Simulation summary

Within r2SCAN on HSE06 geometries, a Ca–Zn defect pair (Ca_Al–Zn_Al) in 2H-aluminum nitride (charge +1, spin 3/2, about Cs symmetry, nucleus: N with 3 Al at 1.90 to 1.95 Å and 1 Ca at 2.22 Å, with the most spin, mean of 2 alike) (remark: a state with opposed spins is lower; the ground state is unsure; in a test radical the isotropic part was over 25% off the all-electron value) is found to have an isotropic hyperfine parameter A_iso of ¹⁴N of 13.5 MHz and a nitrogen-14 anisotropic hyperfine parameter (A∥ − a)/2 of 10.8 MHz.